{"compound": "CrIr2Co", "space_group": "Pmmn", "method": "MS-PBEl", "density of states within about 0.2 eV of the Fermi energy [states/eV per atom]": 0.894}
{"compound": "Cs2InF5", "space_group": "P4/mmm, tetragonal", "system": "+1.5% (001) biaxial strain", "method": "r2SCAN", "strain energy [meV atom⁻¹]": 0.364, "mean biaxial stress (tension positive) [GPa]": 0.493}
{"compound": "Te3Se4", "space_group": "C2/m, monoclinic", "system": "pressure: 3 GPa", "method": "vdW-DF3-opt2", "cell volume per atom [Å^3/atom]": 27}
{"compound": "C4H10F4SiS2", "space_group": "P2_1/c, monoclinic", "method": "LDA", "electron band mass [m₀]": 1.25}
{"compound": "MnCu2", "space_group": "Pnma, orthorhombic", "method": "r2SCAN", "total magnetic moment per atom [μB/atom]": 0.0}
{"compound": "In4BAs3Sb2", "space_group": "Cm, monoclinic", "method": "MACE-MPA-0 (machine-learned potential)", "softest optical mode frequency at q = 0 (negative if unstable) [cm-1]": 42.48}
{"compound": "NaRhS2", "space_group": "P-3m1, trigonal", "method": "LDA", "elastic Debye temperature θD [K]": 376.5}
{"compound": "W2ReTe4Se2", "space_group": "P3m1, trigonal", "method": "LDA", "remark": "doubtful: it includes the strain energy of another functional's geometry", "formation energy from the elements [eV/atom]": -0.1}
{"compound": "GdCoGa2", "space_group": "Cmmm, orthorhombic", "method": "PBEsol", "cell volume per atom [Å^3/atom]": 18}
{"compound": "BaNbS3", "space_group": "Pm-3m", "system": "+0.5% biaxial strain in the (001) plane", "method": "MS-PBEl", "cell volume per atom [Å^3/atom]": 24}
{"compound": "NaAgO2", "space_group": "Cmcm, orthorhombic", "method": "TPSS", "remark": "doubtful: it includes the strain energy of another functional's geometry", "formation energy from the elements [eV/atom]": -0.6}
{"compound": "In2B2Al3As7", "space_group": "R3m", "method": "PBEsol", "reflectance at 589 nm [%]": 36.78, "index of refraction n for 589 nm light": 3.950, "extinction coefficient at 589 nm": 0.700, "index of refraction n for 193 nm light": 1.150, "extinction coefficient at 193 nm": 2.597}
{"compound": "YCu2Si2", "space_group": "I4/mmm", "system": "at 16 GPa", "method": "PBEsol+U", "density of states within about 0.2 eV of the Fermi energy [states/eV per atom]": 0.220}
{"compound": "Zr3TiSe4", "space_group": "Fdd2, orthorhombic", "system": "-1.6% (100) biaxial strain", "method": "r2SCAN", "cell parameter a [Å]": 12.37, "unit cell dimension b [Å]": 14.31, "lattice parameter c [Å]": 6.907, "volumetric mass density [g/cc]": 6.924, "mean nearest-neighbor separation [Å]": 2.677, "minimum distance from Se to its nearest neighbors [Å]": 2.653}
{"compound": "RbCdBiBr6", "space_group": "P312, trigonal", "method": "r2SCAN", "c33 [GPa]": 10.28, "c44 [GPa]": 5.71, "νH": 0.332, "aggregate compressional wave velocity VP [km s⁻¹]": 2.113, "speed of sound (shear waves, polycrystal) [km s⁻¹]": 1.060, "elastic Debye temperature θD [K]": 104.5}
{"compound": "Rb2SrZn2S4", "space_group": "C2/m, monoclinic", "method": "PET-MAD-S 1.6 (machine-learned potential)", "softest optical mode frequency at q = 0 (negative if unstable) [cm-1]": 51.69}